* NaPb2IO6 (space group Pa-3): DFT-r2SCAN heat of formation -1.07 eV per atom